Ir3Ca2Ge5 in No. 72 by r2SCAN -> mean Bader basin volume (Ca) 13.1 Å³, mean Bader basin volume (Ir) 23.1 Å³, mean Bader basin volume (Ge) 17.1 Å³